amorphous InGaZnO4 of low density (4.75 g/cm³), Ga atom (bonded to 4 O at 1.82 to 1.94 Å), defect-free, quenched sample 8 | HSE06 on r2SCAN geometries (remark: such values missed their lab check; a learned potential made the glass) | ⁷¹Ga QCC (C_Q): -25.8 MHz
Ga2O3 in the amorphous phase, Ga atom (bonded to 5 O at 1.88 to 2.03 Å), no defects, quench #1 | HSE06 on r2SCAN geometries (remark: such values missed their lab check; a learned potential made the glass) | ⁷¹Ga QCC (C_Q): 9.7 MHz
a-In–Ga–Zn–O with cation ratio In:Ga:Zn = 2:1:2, Ga atom (bonded to 4 O; 3.60 Å from the defect) at an O vacancy holding one H (charge +1; as H on metal; the missing O was bonded to 1 In, 1 Ga and 1 Zn; nearest metals Ga at 1.6 Å, Zn at 2.0 Å, In at 2.4 Å, Zn at 3.5 Å and Zn at 3.7 Å) | LAK on r2SCAN geometries (remark: such values missed their lab check; a learned potential made the glass) | ⁷¹Ga QCC (C_Q): -7.2 MHz
a-In–Ga–Zn–O with cation ratio In:Ga:Zn = 2:3:1, Ga atom (bonded to 4 O at 1.83 to 1.86 Å), no defects, quench #2 | DFT (r2SCAN) (remark: such values missed their lab check; a learned potential made the glass; the sign means little, as η is near 1) | ⁷¹Ga QCC (C_Q): 10.3 MHz | asymmetry parameter η of the electric field gradient tensor: 0.96
amorphous In-Ga-Zn oxide (In:Ga:Zn = 2:2:1), Ga atom (neighbours O at 1.83, 1.89, 1.95 and 2.01 Å; H at 1.82 Å; nearest metal In at 3.03 Å; 1.82 Å from the defect) at interstitial H (charge -1; as H on metal; nearest metals Ga at 1.8 Å, In at 1.9 Å, Ga at 2.8 Å, In at 3.1 Å and In at 3.3 Å) | HSE06 on r2SCAN geometries (remark: such values missed their lab check; a learned potential made the glass; usually not the lowest form at this charge) | ⁷¹Ga QCC (C_Q): 11.3 MHz | asymmetry parameter η of the electric field gradient tensor: 0.74
a-In–Ga–Zn–O with cation ratio In:Ga:Zn = 1:1:2, Ga atom (bonded to 4 O; 3.60 Å from the defect) at interstitial H (charge -1; as a hydroxyl; nearest metals Ga at 2.4 Å, In at 2.6 Å, Zn at 2.9 Å, Ga at 3.1 Å and Ga at 3.3 Å) | HSE06 on r2SCAN geometries (remark: such values missed their lab check; a learned potential made the glass; metals trap two of the electrons, and in HSE06 such forms are almost never as stable as charge +1; includes a lasting rearrangement of the glass; the sign means little, as η is near 1) | ⁷¹Ga QCC (C_Q): -20.4 MHz
a-In–Ga–Zn–O with cation ratio In:Ga:Zn = 1:3:2, Ga atom (bonded to 4 O; 2.62 Å from the defect) at interstitial H (charge -1; as H on metal; nearest metals Ga at 1.6 Å, Zn at 2.0 Å, Ga at 2.6 Å, Ga at 2.9 Å and Ga at 3.0 Å) | HSE06 on r2SCAN geometries (remark: such values missed their lab check; a learned potential made the glass; usually not the lowest form at this charge) | ⁷¹Ga QCC (C_Q): 11.4 MHz
amorphous In-Ga oxide (In:Ga = 1:1), Ga atom (bonded to 6 O; 3.72 Å from the defect) at an O vacancy holding one H (charge -1; as H on metal; the missing O was bonded to 1 In and 2 Ga; nearest metals In at 1.5 Å, Ga at 1.7 Å, Ga at 2.7 Å, Ga at 3.5 Å and In at 3.7 Å) | HSE06 on r2SCAN geometries (remark: such values missed their lab check; a learned potential made the glass; metals trap two of the electrons, and in HSE06 such forms are almost never as stable as charge +1) | ⁷¹Ga QCC (C_Q): -18.0 MHz